compound, space group, functional, remark, ΔE_mix vs. Fm-3m BaO and Fm-3m SrO [meV/atom]
SrBaO2, P4/mmm, PBE+D3(BJ), doubtful: the cell and its end members may not have kept one structure, 52.80